Compound	Space group	System	Method	Result
In2Si2O7	C2/m, #12	(110) surface, 15.7 Å thick layer	GGA-PBE	mean distance to the nearest neighbour 1.735 Å; distance between the film's outermost nuclei 14.87 Å; shortest distance between two atoms 1.623 Å
RuTi2Sr3O9	P-3m1, #164	-	GGA-PBEsol	computed band gap 0.00 eV